First-principles data

| Compound | Space group | Method | Energy of mixing from NBrCl and NICl in the P-1 structure [meV/atom] |
|---|---|---|---|
| N2IBrCl2 | P-1 | r2SCAN+D4 | 0.860 |